Simulation summary

Formula; Case; Method; Remark; Result
interstitial-type N defect near the boundary of non-crystalline SiO2 on non-crystalline InGaZnO4; 1.8 Å into the amorphous InGaZnO4 from interface 2, bonded to 1 Ga + 2 O at charge +3, bonded to 1 In + 1 O + 1 Si + 1 Zn at charge -1; HSE06 hybrid DFT; "one site in one model; one charge is only metastable; the glass itself may hold the carrier; includes a wider rearrangement of the stack; its depth differs with its charge; this method missed its lab check; includes rebonding"; "vertical transition level relative to the a-InGaZnO4 valence band maximum, q = -1 → 0 0.64 eV; reorganization energy in the final charge state, q = -1 → 0 2.53 eV; configuration coordinate displacement ΔQ for the 0/-1 transition 16.6 amu^½ Å"
interstitial-type O defect near the boundary of non-crystalline Al2O3 on non-crystalline InGaZnO4; 4.1 Å into the amorphous InGaZnO4 from interface 2, bonded to 1 Ga + 1 O + 1 Zn at charge 0, bonded to 1 Al + 2 In + 1 Zn at charge -2; HSE06 hybrid DFT; "one site in one model; a metastable level; includes a wider rearrangement of the stack; not converged with the cell's size; its depth differs with its charge; this method missed its lab check; includes rebonding"; "vertical transition level relative to the a-InGaZnO4 valence band maximum, q = -1 → -2 2.99 eV; reorganization energy in the final charge state, q = -1 → -2 1.91 eV; configuration coordinate displacement ΔQ for the -1/-2 transition 8.7 amu^½ Å"